Calculated properties

S1 Se5 Sn2 Zn4 (No. 8)
functional: HSE06
volume: 25.9 Å³/atom

Ag1 Se8 Y5 (No. 82)
functional: r²SCAN
volume: 23.7 Å³/atom

Be1 S4 Te2 Zn5 (No. 146)
functional: r²SCAN
volume: 21.4 Å³/atom

NiMoCl6 (R-3)
functional: r²SCAN
net moment: 0.00 μB/atom

CsZnCoH6 (P312), at 3 GPa
functional: r²SCAN
hole mass (harmonic mean over directions): 1.671 m_e

Ge1 Si5 Ti3 (No. 5)
functional: HSE06
volume: 14.2 Å³/atom

As1 F5 H2 Te1 (No. 4)
functional: mBEEF
remark: doubtful
hole mass (harmonic mean over directions): 2.609 m_e

Al2 Ge1 O2 (No. 139)
functional: MACE-MPA-0 (machine-learned potential)
remark: without LO-TO splitting
top optical phonon: 688 cm-1

ZrNbMn4 (F-43m), spins up-up-down-down
functional: rev-vdW-DF2
remark: doubtful: it includes the strain energy of another functional's geometry
energy relative to the parallel start: 17.87 meV per Mn atom

Ge1 La1 N2 O2 Y1 (No. 156)
functional: MACE-MPA-0 (machine-learned potential)
remark: doubtful: the cell is unstable against strain in DFT
bulk modulus: 106 GPa

Ca2 N1 P1 Sr1 (No. 123)
functional: PBEsol
energy of formation: -1.02 eV/atom

Hf1 Ni6 Zn1 (No. 187)
functional: HISS
calculated band gap: 0.00 eV